Calculated properties

| Crystal | Space group | System | Method | Remark | Result |
|---|---|---|---|---|---|
| 2×1 reconstruction of the clean Si(001) surface | - | reaction SiH3CH3(g) → SiH3* + CH3* (dissociative adsorption; the two halves go to the two atoms of one dimer) at whichever two nearby dimer atoms give the lowest path (bare Si and bare Si), surface supercell of 2.36 nm² | HSE06-D3(BJ)//r²SCAN+rVV10 | not checked against measurements | adsorption energy before reaction, E(adsorbed) − E(separated) -0.73 eV; energy of reaction, from isolated reactants to product -2.43 eV |
| gas-phase dissociative electron attachment e⁻ + GeMe(NH2) → GeMe + NH2⁻ | - | - | PBE0-D3(BJ)//ωB97X-D3(BJ) | not checked against measurements | 0 K thermochemical limit for the reaction 3.15 eV |
| bare Ru(0001) | - | ordered monolayer of the thiol C8H18S (R-SH → RS* + ½ H2, R = octyl), 4.54 molecules per nm², 2 per cell | r²SCAN+rVV10 on rev-vdW-DF2 geometries | this kind of calculation missed its lab check; such changes were mostly too negative | work function shift ΔΦ on coating -1.63 eV |
| O2 on NH-terminated TiN(111), with 1 ML NH in the next-layer N sites | - | intact molecule, surface coverage 1.08 nm^-2 | r²SCAN+rVV10 | not checked against measurements; an idealized termination; a bond of the surface opens | adsorbate binding energy Eb (more negative = stronger binding) -1.85 eV |
| polar orthorhombic (Pca21) Hf0.5Zr0.5O2 | - | clamped to the polar phase's (111) plane at +2% biaxial strain, in its own lowest orientation, one quasi-random Hf16Zr16O64 cell | r2SCAN | not checked against measurements | energy referenced to the polar Pca21 film 0.0 meV per formula unit |
| the aqueous cleavage of the Si-Si bond of SiH2(OH)-Si(SiH3)3 (a cluster model of silicon) by F⁻ | - | 3 further explicit waters, etchant at 1 mol/L, associative path | r²SCAN-D4/SMD//B3LYP-D4 | this method missed its lab check | relative Gibbs energy of the post-reaction complex (25 °C, separated reactants as zero) -50.3 kJ mol⁻¹ |
| Ta | Im-3m, #229 | P randomly substituted for Ta, concentration of 12.0 per 100 host sites | PBEsol | the lattice partly rebuilt itself on relaxing | root mean square deviation (RMSD) of atomic positions from the lattice sites 0.42 Å; largest principal strain against the perfect crystal at equal volume (in any cell, uncertain by up to 2 points) 2.5 % |
| RhCl(CO) on Rh(111) | - | - | RPBE//rev-vdW-DF2 | the same calculation in rev-vdW-DF2 missed its lab check | formation energy (reference states: Rh(s), CH4(g), H2O(g), HCl(g), H2(g)) 1.13 eV |
| oxygen monovacancy in the near-interface region of HfO2/SiO2 on (001) Si0.75Ge0.25 under Si-matched in-plane strain | - | 0.3 Å into the Si0.75Ge0.25 from interface 1, the upper (001) face of Si0.75Ge0.25 against SiO2, total charge 0, reaction: Si-Si + H2O → Si-OH + H-Si | r²SCAN+rVV10 + transition-state theory with a kT/h prefactor | one path at one site in one model; not checked against measurements | log10(kf/s⁻¹) with zero-point energy correction at 125 °C -25.5; log10(kf/s⁻¹) with zero-point energy correction at 400 °C -9.6; log10(k_rev/s⁻¹) with zero-point energy correction at 125 °C -7.2; log10(k_rev/s⁻¹) with zero-point energy correction at 400 °C 1.3 |
| electron-attachment-induced cleavage of vapor-phase IrF(CO)3 into neutral Ir(CO)3 and the atomic fluorine anion | - | - | PBE0-D3(BJ)//ωB97X-D3(BJ) | not checked against measurements | 0 K thermochemical limit for the reaction 1.31 eV |
| Ge(100)-(2×1):H,OH (one of each per dimer, OH at the same end of every dimer in a row) | - | band of the torsion of CH3 bonded to C (mixed with the skeletal bend at N bonded to two C and Hf; 2 modes per cell) at the reacting site after the step O-H* + Hf(NEtMe)4 → O-Hf(NEtMe)3* + HNEtMe, simulation cell of 1.3 nm² | rev-vdW-DF2 | not checked against measurements; the product may have lower forms | out-of-plane IR intensity per cell 7.9 km/mol |
| a-In-Zn-O (In:Zn = 1:1) containing an O_i defect | - | at a site where it rests at charge 0 as a peroxide ion, with O bonded to Zn at 1.98 Å, Zn at 2.10 Å, In at 2.62 Å, and O bonded to Zn at 2.03 Å, In at 2.11 Å | HISS | a learned potential made the glass; not checked against measurements, and a related check on crystals missed; a single hole may be bound too weakly; one site in one model | defect correlation energy U_eff -1.62 eV |
| bare Au(111) surface | - | ordered monolayer of the thiol C6HF5S (R-SH → RS* + ½ H2, R = pentafluorophenyl), areal density 2.75 nm⁻², 1-molecule supercell | r²SCAN+rVV10 on rev-vdW-DF2 geometries | this kind of calculation missed its lab check; without the metal adatoms that real thiolates bind; such changes were mostly too negative; without the herringbone reconstruction | work function shift ΔΦ on coating 0.15 eV |
| single C adsorbate per surface cell on the (010) surface of MnP-type PtSi | - | in-plane cell area 134 Å² | r2SCAN | not checked against measurements | k∥-conserving fraction of electron reflection 0.53; fraction of electrons reflected into a different band 0.40 |
| monoclinic HfO2 | - | Ru_{i}, net spin moment: 2 μB for charge +2, 1 μB for charge +1 | DD-r²SCAN | the spin is unsure | ε(+2/+1) − Ev 3.20 eV; Ec − ε(+2/+1) 3.38 eV |
| Ir(EtCp) adsorbed on Si-terminated IrSi(011) (axes b < a < c) | - | - | rev-vdW-DF2 | - | Bader charge on the adsorbate (net) -0.41 e; work-function difference between the surface with and without the adsorbate, one adsorbate per 1.57 nm² -0.77 eV; highest-frequency harmonic mode of the adsorbate 3158 cm^-1 |
| AlSb | - | Sn_{Al}, [defect] = 1×10²⁰ cm⁻³, q = +1, ignoring scattering from mobile carriers | HSE06 (partly with r²SCAN force constants) + T-matrix and Boltzmann transport | the same calculation in r2SCAN missed its lab check on dopants that give free carriers; the defect's scattering is probably a little low | phonon thermal conductivity at 300 K with defect-induced force-constant changes but no mass difference 56.9 W/mK |
| gas-phase dissociative attachment (e + Si(OH) → OH + Si⁻) | - | - | PBE0-D3(BJ)//ωB97X-D3(BJ) | not checked against measurements | 0 K thermochemical limit for the reaction 3.51 eV |
| bare MgO(100) | - | reaction Mg(acnac)2* + 2 H* (on O) → Mg vacancy holding 2 H + Mg(acnac)2(g) (acnac = 4-iminopent-2-en-2-olate) at a top Mg atom (originally bonded to 5 O), 1.41 nm² cell | ωB97M-V//r²SCAN+rVV10 | not checked against measurements | ΔE_des of the etch product 2.91 eV |
| freestanding Hf0.5Zr0.5O2 membrane with (101) faces and 3 cation layers, derived from the tetragonal P42/nmc polymorph | - | Miller indices referred to a 3.6 × 3.6 × 5.2 Å cell, alternating Hf and Zr planes, clean surface | LDA on r²SCAN+rVV10 geometries | not checked against measurements; it may have no barrier to the lower form; only metastable | surface energy per unit area (mean of both faces) 1.44 J m-2; energy difference E − Em (m: bulk monoclinic P21/c phase) 758.7 meV per cation; magnitude of the vacuum potential step across the slab 0.03 eV |
| gas-phase reaction ReI3 → ReI2 + I | - | - | PBE0-D3(BJ) | - | bond dissociation enthalpy at 298 K 207.4 kJ mol⁻¹; entropy of reaction, ΔS_rxn (T = 298 K, P = 1 bar) 106 J/(mol K) |
| monoclinic HfO2(010) between Pt(111) electrodes | - | Hf atom (bonded to 5 O at 2.06 to 2.25 Å and 2 Pt at 2.72 to 3.27 Å; 2.5 Å into the monoclinic HfO2(010) from the electrode's outer plane) in a stack | r²SCAN ΔSCF | atoms' shifts narrowly missed their lab check; one small model of the interface; the shift's zero is unsure by a few tenths of an eV; the frozen core made Hf's shifts 21% too large in test molecules | Hf 4f core-electron binding energy shift (ΔCEBE), zeroed at the mean 3 to 5.5 Å from the metal in the monoclinic HfO2(010) layer -0.19 eV |
| supported Ni_4 cluster on a single layer of MoSe2 | - | not reacted with the substrate | HSE06+D3(BJ)//r²SCAN+rVV10 | the same calculation in r2SCAN+rVV10 missed its lab check; rests on an intact structure that is metastable against reacting with the surface; the program warned about an electronic state | energy of the heaped or upright form less the flat-lying form -0.87 eV |
| non-crystalline Ga2O3 | - | Ga atom (neighbours O at 1.85, 1.88, 1.92 and 2.22 Å; nearest metal Ga at 3.00 Å; 1.54 Å from the defect) with the most spin in its sphere at an O vacancy (charge +1; the missing O was bonded to 3 Ga; nearest metals Ga at 1.5 Å, Ga at 1.8 Å, Ga at 2.3 Å, Ga at 3.2 Å and Ga at 3.3 Å) | HSE06 on r²SCAN geometries | not checked against measurements; a learned potential made the glass; this method's Ga and In couplings were 30 to 70% too small in two measured radicals; the isotropic part lacks core polarization; this form is never the stable one in HSE06 | a_iso for ⁶⁹Ga 1142 MHz; ⁶⁹Ga principal HFCC (smallest in magnitude) 1090 MHz; intermediate-magnitude ⁶⁹Ga A-tensor principal component 1092 MHz; largest-magnitude ⁶⁹Ga A-tensor principal component 1244 MHz |